DFT results

Q: What does GGA-PBE give for Sn3SiO8 (Cmmm) (+2% biaxial strain in the (100) plane)?
A: The mean electron mass is 0.18 electron masses.

Task: estimate the GGA-PBEsol result for cobalt aluminide (#194).
Answer: net moment 0.28 μB per atom

Q: What does GGA-PBE give for Ta5NbN6 (#174)?
A: The lattice constant a is 5.229 Å, the lattice constant c is 5.844 Å, the density is 12.98 g/cm³ and the mean distance to the nearest neighbour is 2.092 Å.

Q: What does GGA-PBE give for Lu2Co12Ge7 (#174)?
A: The lattice constant a is 9.309 Å and the lattice constant c is 3.727 Å.

Task: estimate the GGA-PBEsol result for MgCoO2 (#26) (-0.75% biaxial strain parallel to (001)) (remark: doubtful).
Answer: calculated band gap 0.35 eV

Q: What does GGA-PBEsol give for Na2Br3 (#167)?
A: The density of states within about 0.2 eV of the Fermi level is 0.835 states/eV per atom.

Task: estimate the LDA result for AuCuSn2 (#164) (under uniaxial strain of +1.5% in the [0001] direction).
Answer: volume 19.9 Å³ per atom

Q: What does PET-OMAD-S (machine-learned potential) give for NbMo2 (#164) (+3.6% biaxial strain parallel to (0001))?
A: The volume is 16.5 Å³ per atom.